(110)-oriented silicon with hydrogen surface termination outside the reaction site, gain peak (mostly the Si-H stretch of SiH bonded to Ge) in the infrared difference spectrum (after less before, reacting groups only, field normal to the surface, 20 cm-1 line width) of the step SiH2Cl* → SiH* + HCl(g) (at two bonded surface atoms (Ge-SiH2Cl and Ge-H)), 1.3 nm² cell by r2SCAN+rVV10 (remark: not checked against measurements; this method's intensities are noisy on Si and Ge, and weak ones by twofold or more; the product may have lower forms) -> IR intensity increase ΔI per cell, as one line of the same peak height 5.0 km/mol
hydroxylated α-cristobalite SiO2(101) (single silanols, 4.9 OH/nm²), gain peak (mostly the O-H stretch of hydrogen-bonded OH bonded to Si; the lower in wavenumber of 2 such) in the infrared difference spectrum (after less before, reacting groups only, field normal to the surface, 20 cm-1 line width) of the step O-SiH3* + H2O → O-SiH2(OH)* + H2 (earlier: SiH3(NiPr2) binds at O-H and loses NiPr2 as HNiPr2), 1.6 nm² cell by r2SCAN+rVV10 (remark: not checked against measurements; the product may have lower forms) -> IR intensity increase ΔI per cell, as one line of the same peak height 120 km/mol